Hf3Co (Cmcm), (010) surface by DFT-r2SCAN → surface energy 1.76 J m-2